First-principles data

Formula	Space group	Functional	B0 [GPa]
cubic In2S4Zn	-	r²SCAN+rVV10	82
AsPt4Te2	R3m, rhombohedral	r²SCAN+D4	64
Ag2BeS4Si	I-4, tetragonal	r²SCAN	74
Hf2Zr2C3Cl2	R-3m	r²SCAN+D4	75